Simulation summary

interstitial hydrogen in amorphous indium zinc oxide (In:Zn = 2:1) | HSE06 (relaxed in HSE06) (remark: a learned potential made the glass; not checked against measurements; some of its traps are shallow in r2SCAN, and may ionise in a larger cell) | standard deviation across sites of the energy of a hydroxyl next to two trapped electrons relative to the hydride in charge state -1: 0.57 eV